With r2SCAN and PBEsol+U, we obtain for CeMg2H7 in P41212, #92 a wavenumber of the most intense infrared band of 711 cm^-1, an IR intensity of the most intense mode of 4849 km/mol, a total infrared intensity of 24795 km/mol and a highest longitudinal-optic (LO) polar mode frequency of 1333 cm^-1. With r2SCAN and HSE06, we obtain for SrYbSi4N7 in P63mc, #186 a wavenumber of the most intense infrared band of 806 cm^-1.